r²SCAN+rVV10 gives the band of the bend of OH bonded to Si (the highest in wavenumber of 3 such; one mode per cell) at the reacting site before the step O-H* + O-Hf(OH)3* → (O)2Hf(OH)2* + H2O (earlier: HfCl4 binds at O-H and loses Cl as HCl, then H2O replaces the grafted group's Cl with OH, releasing HCl (three times)) on amorphous SiO2 with 4.1 OH/nm² (cell area 1.5 nm²) (remark: not checked against measurements; one small patch, and a learned potential made the glass) an IR intensity per cell with the field normal to the surface of 0.7 km/mol. PBEsol gives the band of the rock of SiH2 bonded to two Ge (one mode per cell) at the reacting site before the step SiH2* → Si* + H2(g) (bridging the two atoms of one dimer (Ge and Ge)) on 1 ML Ge/Si(001)-2×1, otherwise H-covered (cell area 2.4 nm²) (remark: not checked against measurements; rough, from few k-points) an integrated IR absorption intensity per cell, summed over both in-plane polarisations of 41 km/mol. r²SCAN+rVV10 gives the band of the rock of NH2 bonded to Hf (one mode per cell) at the reacting site after the step N-Hf(NH2)(NEtMe)2* + NH3 → N-Hf(NH2)2(NEtMe)* + HNEtMe (earlier: Hf(NEtMe)4 binds at N-H and loses NEtMe as HNEtMe, then NH3 replaces the grafted group's NEtMe with NH2, releasing HNEtMe) on β-Si3N4(0001) with 6.0 NH2 and 6.0 NH per nm² (1.5 nm² cell) (remark: not checked against measurements; the product may have lower forms; less sure, as it couples to atoms that were held) an IR intensity per cell with the field normal to the surface of 4.2 km/mol. PBEsol predicts that the band of the bend of OH bonded to Ga (one mode per cell) at the reacting site after the step O-SiH2(NEt2)* + H2O → O-SiH2(OH)* + HNEt2 (earlier: SiH2(NEt2)2 binds at O-H and loses NEt2 as HNEt2) on amorphous InGaZnO4 with 6.9 OH per nm² (1.2 nm² cell) (remark: not checked against measurements; one small patch, and a learned potential made the glass; the product may have lower forms; rough, from few k-points) has an integrated IR absorption intensity per cell, summed over both in-plane polarisations of 110 km/mol.